Calculated properties

The reaction O-H* + EtI → O-C2H5* + HI (EtI = iodoethane) on methylated amorphous SiO2 (a model of SiOCH), with 2.8 Si-CH3 and 1.4 OH per nm² (1.45 nm² cell) was studied in rev-vdW-DF2//r2SCAN+rVV10 (remark: r2SCAN+rVV10 missed its lab check on barriers; one patch of a glass that a learned potential made; the slab may have a lower form), where its activation energy from the adsorbed state equals 2.01 eV and its ΔE‡ relative to the separated reactants equals 1.48 eV.

Within RPBE//r2SCAN+rVV10, the reaction SiH4(g) + Cl* → H* + SiH3Cl(g) (exchange with a surface group; the two bonds swap partners) at a surface Si atom on Cl-covered Si(001)-2×1, strained by −3.0% in its plane (cell cross-section 2.22 nm² parallel to the surface) (remark: not checked against measurements) is found to have an activation barrier relative to the adsorbed state of 2.14 eV, a ΔETS with reactants at infinite separation as reference of 2.25 eV and a barrier for the back reaction of the adsorbed products of 1.21 eV.